Simulation summary

At the LAK on r²SCAN geometries level, a Zn atom (neighbours O at 1.89, 1.93 and 1.99 Å; H at 1.66 Å; nearest metal Zn at 2.95 Å; 1.66 Å from the defect) at interstitial H (charge -1; as H on metal; nearest metals Zn at 1.7 Å, In at 1.9 Å, Zn at 2.5 Å, Zn at 3.2 Å and In at 3.3 Å) in amorphous InZnO_x (In/Zn = 1/1) (remark: such values missed their lab check; a learned potential made the glass; usually not the lowest form at this charge) shows a ⁶⁷Zn quadrupole coupling constant (C_Q) of 20.8 MHz and a η (EFG) of 0.46.

According to r²SCAN+rVV10//rev-vdW-DF2, the reaction Ru(PhEt)(chd)* → Ru(chd)* + PhEt* on Ru(0001) precovered with 5.0 O per nm² (1.59 nm² cell, PhEt: ethylbenzene, chd: 1,3-cyclohexadiene) (remark: the same calculation in rev-vdW-DF2 missed its lab check on clean surfaces' barriers; any barrier to entering the layer is left out; DFT didn't follow the whole path; the saddle is mainly another motion than the bond's breaking) has an apparent activation barrier, referenced to the gas-phase reactant of -1.13 eV.

At the r²SCAN level, monoclinic (P21/c) ZrO2 with S on 6.25% of the anion sites (stress-free, Zr32O60S4 cell) (remark: not checked against measurements) shows a shortest lattice parameter of the pseudocubic cell of 5.207 angstrom, a bpc (apc ≤ bpc ≤ cpc) of 5.259 angstrom and a largest pseudocubic lattice parameter of 5.322 angstrom.

According to r²SCAN with HSE06 band edges, Ga(Si) in 3C-CSi (remark: a further charge may be stable; this method missed its lab check) has a maximum stable charge state, q_max of 0.00 e and a lowest thermodynamically stable charge state of -1 e.

According to r²SCAN on r²SCAN+rVV10 geometries, a Cl atom (in Cl3Si; bonded to Si, and to Hf of the surface; one of 2 alike) of reacted SiCl4 (split into Cl3Si (on Hf and O) and Cl (on Hf)) on hydroxylated monoclinic HfO2(-111), with 2.3 terminal OH and 2.3 bridging OH per nm² (coverage 0.76 per nm²) (remark: other products may be lower) has an initial-state Bader charge of Cl (no core hole) of -0.72 e, a Bader atomic charge q(Cl) in the core-hole final state, hole charge counted of 0.00 e, a Bader electron gain ΔN of the adsorbate in response to core ionization (overestimates the transferred charge) of 0.18 and a range of initial-state Cl 2p3/2 core-level shifts among like atoms (max − min) of 0.22 eV.

According to rev-vdW-DF2, chlorine loss from adsorbed SiHCl2 (SiHCl2* → SiHCl* + Cl*) on the Mo/Si-terminated (110) slab of tetragonal MoSi2 has a transition-state Cl–Si bond length for the bond being broken of 3.02 angstrom, a modulus of the imaginary harmonic frequency of the transition structure on a rigid slab of 49 cm-1, a net adsorbate charge at the transition state from Bader analysis of -0.60 e and a zero-point energy correction to the forward activation energy of -0.01 eV.

At the LC-ωPBE-D3(BJ)/SMD//B3LYP-D4 level, hydrolysis of the Ge–Si bond in the SiGe cluster model GeH2(SiH3)-SiH3 by H2O in aqueous solution (3 further explicit waters, in pure water, an alternative to the lowest path found, direct path with no adduct) (remark: this method missed its lab check; ωB97M-V's barriers for Ge and SiGe are far above those from measured etch rates) shows a ΔG‡(25 °C, largest rise from reactants or any earlier minimum) of 200.2 kJ mol⁻¹.

At the r²SCAN on r²SCAN+rVV10 geometries level, an O atom (in CO; bonded to C) of reacted Cr(CO)6 (split into C5CrO5 (on Al and Ru) and CO (on Al and Ru)) on clean RuAl(110) (coverage 1.00 per nm²) (remark: other products may be lower) shows an initial-state Bader charge of O (no core hole) of -1.11 e, a Bader atomic charge q(O) in the core-hole final state, hole charge counted of -0.73 e and a Bader electron gain ΔN of the adsorbate in response to core ionization (overestimates the transferred charge) of 0.97.

At the scalar-relativistic r²SCAN level, a neutral Ca atom interacting with a neutral Bi atom in vacuum (lowest electronic state found) shows an excitation energy from the lowest to the next electron configuration found at 0.35 Å of 0.79 eV, an excitation energy from the lowest to the next electron configuration found at 0.4 Å of 0.71 eV, an excitation energy from the lowest to the next electron configuration found at 0.45 Å of 0.19 eV, an excitation energy from the lowest to the next electron configuration found at 0.5 Å of 0.08 eV, an excitation energy from the lowest to the next electron configuration found at 0.6 Å of 0.63 eV and an excitation energy from the lowest to the next electron configuration found at 0.7 Å of 0.34 eV.

At the r²SCAN level, V(Ga) in beta-Ga2O3 (C2/m) (on the Ga site with 4 O neighbours at a mean 1.84 Å, net spin 2 μB at charge -1 and 1 μB at charge -2, in a metastable form at charge -2) (remark: one charge is never the lowest (negative U); the host also self-traps holes; such energies were too low in their lab check) shows a vertical optical emission energy, defect to valence band, charge -2 before capture of 0.47 eV and a vertical optical transition energy for hole ionization at q = -1 of 2.14 eV.

According to rev-vdW-DF2 on r²SCAN+rVV10 geometries, a single Sr atom on free-standing graphene with a 3-atom vacancy cluster (trivacancy) (remark: the same calculation in r2SCAN+rVV10 missed its lab check) has an adsorption energy at the most stable site, relative to the isolated atom (positive = bound) of 4.23 eV and an energy at the most stable site relative to an adatom on the pristine sheet of -3.30 eV.

According to ωB97M-V//r²SCAN+rVV10, the reaction Sc* + 3 F* + 3 HI(g) → Sc vacancy + ScI3(g) + 3 HF(g) at a top Sc atom (originally bonded to 5 F) on ScF3(100) at its fivefold site (1.62 nm² cell) (remark: r2SCAN+rVV10 missed its lab check on which materials etch; the vacancy's form may be peculiar to r2SCAN+rVV10) has an overall reaction energy per atom removed of 6.19 eV.

According to ωB97M-V//r²SCAN+rVV10, the reaction N-H* + Zr(NMe2)4 → N-Zr(NMe2)3* + HNMe2 (Zr(NMe2)4 = tetrakis(dimethylamido)zirconium) on non-crystalline Si3N4 with 4.3 surface NH2 and 4.3 surface NH per square nanometer (1.16 nm² cell) (remark: not checked against measurements; includes a surface proton's move; its edge-sharing tetrahedra may be unusually reactive; one patch of a glass that a learned potential made; the slab has a lower form) has an adsorbed-product state energy with respect to the isolated reactants of -1.17 eV, a ΔEr for non-interacting reactants going to non-interacting products of -0.46 eV, a ΔEr for non-interacting reactants going to non-interacting products, with the surface annealed of -1.25 eV and a desorption energy E_des of the gas-phase product of 0.71 eV.

At the LAK + Boltzmann transport with a constant mean free path level, L12 InMg3 (r2SCAN structure) (remark: the same calculation in r2SCAN missed its lab check; the mean Hall coefficient's sign depends on the scattering that is assumed) shows a low-field Hall coefficient R0 at T = 295 K of 0.156 ×10⁻¹⁰ m³/C.

At the HSE06 on r²SCAN geometries level, an In atom (bonded to 5 O; 3.26 Å from the defect) at interstitial H (charge +1; as a hydroxyl; nearest metals In at 2.6 Å, In at 2.6 Å, In at 2.7 Å, In at 3.1 Å and In at 3.3 Å) in amorphous oxide with a metal composition of In:Ga:Zn = 3:1:2 (remark: such values missed their lab check, which had only other elements; a learned potential made the glass; the sign means little, as η is near 1) shows a QCC C_Q for In-115 of -184 MHz.

At the r²SCAN+rVV10 level, the reaction H* + H* → H2(g) (recombinative desorption) at the two atoms of one dimer (Si-H and Si-H) on Si0.25Ge0.75(001)-2×1 with H surface coverage, in-plane lattice constant fixed to that of Si (ε = −3.0%) (2.36 nm² cell) (remark: this method missed its lab check on barriers; one random arrangement of the alloy) shows an activation barrier of 2.67 eV and a reverse barrier from the adsorbed products of 0.54 eV.

According to transition-state theory on r²SCAN-D4//PBE0-D3(BJ), the gas-phase reaction InMe2(nPr) → InHMe2 + propene (remark: not checked against measurements) has a common logarithm of the unimolecular rate coefficient in the high-pressure limit (s⁻¹), 200 °C of -1.5, a common logarithm of the unimolecular rate coefficient in the high-pressure limit (s⁻¹), 300 °C of 1.0 and a common logarithm of the unimolecular rate coefficient in the high-pressure limit (s⁻¹), 400 °C of 2.8.

According to r²SCAN, a Ga atom (bonded to 4 O; 2.33 Å from the defect) at interstitial H (charge +1; as a hydroxyl; nearest metals Ga at 2.3 Å, Zn at 2.5 Å, Zn at 2.7 Å, In at 2.8 Å and In at 3.5 Å) in InGaZnO4 quenched into the amorphous state at 270 K ps⁻¹ (remark: such values missed their lab check; a learned potential made the glass; includes a lasting rearrangement of the glass) has a ⁷¹Ga quadrupolar coupling constant C_Q of 6.6 MHz and a η (EFG) of 0.89.

According to r²SCAN+rVV10 on r²SCAN geometries, an interstitial Pb atom in amorphous hydrogenated silicon carbonitride, a-SiCN:H, containing 39 at.% H (charge +2, Fermi level at mid-gap, mean over cells' lowest sites) (remark: not checked against measurements; the glass is a bond-switching model; the glass settled further in some cells) has a solution energy referenced to bulk Pb of 3.15 eV and an E_sol (ref. free Pb atom) of 0.05 eV.

At the PBEsol on HSE06 geometries level, a nearest-neighbor Pt(Si)–O(i) pair in diamond cubic Si (charge +1, spin 1/2, about Cs symmetry) (remark: probably depends on the cell's size) shows a total spin population on the O atoms of 0.01 electrons, a total spin population on the Pt atoms of 0.12 electrons and a total spin population on the Si atoms of 0.88 electrons.

At the r²SCAN level, H2Li2Pd (I4/mmm) (r2SCAN structure) shows a G/A (ballistic) across (001) of 0.0562 ×10¹⁵ S/m², a G/A (ballistic) across (100) of 0.252 ×10¹⁵ S/m², a G/A (ballistic) across (110) of 0.251 ×10¹⁵ S/m², a G/A (ballistic) across (101) of 0.241 ×10¹⁵ S/m² and a G/A (ballistic) across (111) of 0.247 ×10¹⁵ S/m².

At the RPBE level, the coincidence interface of Al3Sc(111) with N-terminated WC-type TaN(0001) (matched at 1:4 surface cells, rotated by 0°, TaN strained by -1.6% and -1.6%) (remark: the same calculation in r2SCAN missed its lab check; an idealized interface; the parted face is only metastable) shows an interfacial work of adhesion of 4.21 J/m^2.

At the LAK on r²SCAN geometries level, an O atom (bonded to 3 In at 2.05 to 2.17 Å) in amorphous In-Zn oxide (In:Zn = 5:1) (defect-free, quenched sample 1) (remark: such values missed their lab check; a learned potential made the glass) shows a C_Q (e²qQ/h) of ¹⁷O of -4.24 MHz.

According to r²SCAN with semicore states, an O atom (bonded to 4 Zn at 1.93 to 1.99 Å) in amorphous oxide with a metal composition of In:Ga:Zn = 1:1:4 (defect-free, quenched sample 4) (remark: such values missed their lab check; a learned potential made the glass) has a C_Q (e²qQ/h) of ¹⁷O of -2.53 MHz.

At the LDA level, Tm-substituted polar orthorhombic HfO2 with Tm on 12.5% of cation sites and 3.12% of the O sites vacant to compensate it (stress-free, one quasi-random Hf28Tm4O62 cell) (remark: not checked against measurements) shows an ε∞ (mean) of 5.01.

At the ωB97X-D3(BJ) level, gaseous GaMe(NCO)⁻ (singlet, anion of: (isocyanato)(methyl)gallium) shows a net atomic charge of gallium in the Hirshfeld scheme of -0.04 e, a sum of Hirshfeld atomic charges over the CH3 ligand of -0.36 e and a Hirshfeld charge on the isocyanato ligand of -0.60 e.

At the RPBE-D3//r²SCAN+rVV10 level, NO on bare alpha-Al2O3(0001) (coverage 0.73 per nm², intact) (remark: not checked against measurements) shows an adsorption energy, negative when adsorption is favourable of -0.55 eV.

At the r²SCAN + T-matrix and Boltzmann transport level, H(i) in zinc-blende BP (F-43m) (charge +1, no free-carrier scattering, 1e20 defects/cm³, 300 K, relaxation-time approximation) (remark: this method missed its lab check on dopants that give free carriers; rough, as an atom is too loosely held to be harmonic; its structure depends on the supercell's size) shows a cut-off frequency below which phonon modes account for 50% of the lattice heat conduction of 4.1 THz and a phonon MFP Λ at κ_cum/κL = 50% of 360 nm.

According to RPBE on rescaled r²SCAN geometries, cleavage on the (110) plane of Al3Ta (I4/mmm) (D022 structure, cut between atomic planes 1.36 Å apart, with Al outermost on one side and Ta and Al on the other) (remark: not checked against measurements) has a work of cleavage into two relaxed (1×1) surfaces of 2.86 J/m^2, an ideal work of separation W_sep to create two unrelaxed surfaces of 3.87 J/m^2 and a σ_max of the rigid traction–separation curve (estimated at the r²SCAN peak position) of 27.6 GPa.

At the LDA level, oxygen-deficient ferroelectric o-phase Hf0.25Zr0.75O2 (Pca2_1), uncompensated, O-site vacancy fraction 6.25% (stress-free, one quasi-random Zr24Hf8O60 cell, uniform polarization reversal with oxygen crossing the cation planes, through Pbcm) (remark: not checked against measurements) shows a barrier height for polarization switching of 94.7 meV per formula unit, an end-point energy difference of the switching path (final minus initial) at fixed dopant arrangement of 11.0 meV per formula unit and a Ps = ΔP/2 along the c axis of 61.8 μC cm⁻².

According to GGA-PBEsol, C substitution for Si at the (103)[010] symmetric tilt GB in C11b-type WSi2 (one solute atom per 1.00 nm²) (remark: not checked against measurements) has a free-surface minus interface segregation energy per solute atom (Rice-Wang, negative = embrittling), with the solute at its as-cleaved surface site of -0.70 eV.

At the r²SCAN level, Nb(i) in Si2Ti (Fddd) (remark: not checked against measurements; a lower, disordered structure isn't counted; it pushes an atom of Ti off its site) shows a solution energy of Nb relative to bulk Nb of 2.55 eV.